Simulation summary

AuCoNa4O5 (Cmcm) by r2SCAN+U → shear modulus of elasticity 29.8 GPa, Young's modulus of elasticity 78.3 GPa, Poisson ratio (ν) 0.31, D_calc 4.99 g/cm3, bulk modulus 69.8 GPa, elastic anisotropy index Aᵁ 1.2
In2Zn2RbF7 (R32) by r2SCAN meta-GGA → average Bader volume of Rb 28.6 Å^3, average Bader volume of Zn 11.8 Å^3, average Bader volume of In 31.2 Å^3, average Bader volume of F 17.2 Å^3
Hf2TiSe6 (C2/m) by r2SCAN+rVV10 → E_hull 21 meV atom⁻¹, cohesive energy 5.28 eV/atom, D_calc 6.52 g/cm3, ΔHf (incl. SOC) -1.443 eV/atom
Sc2BeCeN4 (Cmcm) by r2SCAN meta-GGA → conduction-band effective mass 2.20 mₑ
Np3MnK4O12 (Im-3m) by r2SCAN+U → E_hull 13 meV atom⁻¹, D_calc 6.18 g/cm3
V2Cr2GaS8 (Imm2) by HSE06 hybrid DFT → calculated E_gap 1.12 eV
Al5ZrY4 (P4/mmm) by r2SCAN meta-GGA → number of 4d electrons per yttrium atom in filled states 2.2, occupied Y 4d band center relative to the Fermi level -2.16 eV, number of 4d electrons per zirconium atom in filled states 3.3, occupied Zr 4d band center relative to the Fermi level -1.90 eV, number of 3p electrons per aluminum atom in filled states 2.2, occupied Al 3p band center relative to the Fermi level -2.39 eV
ordered Mg0.5Cd0.5S (C2/m) by r2SCAN meta-GGA → E_hull 74 meV atom⁻¹, cohesive energy 3.34 eV/atom, D_calc 3.67 g/cm3